* Al2Ga2ZnMgO8 in #44, -1% (001) biaxial strain: PBE0 strong-absorption onset (α = 10 μm⁻¹) 6.952 eV, spectral reflectance at 589 nm 6.947 %, n at 589 nm 1.716, imaginary refractive index (589 nm) 0.000, n at 193 nm 1.990, imaginary refractive index (193 nm) 0.074
* CdCuAgSiS4 in #82: r2SCAN0 (remark: doubtful: the cell isn't fully relaxed) calculated minimum direct band gap 3.131 eV